With GAM, we obtain for BrCl₂HfI (Pc, monoclinic) (remark: doubtful: it includes the strain energy of another functional's geometry) an energy of mixing from HfCl2Br2 and HfCl2I2 in the P2/c structure of 1.482 meV/atom.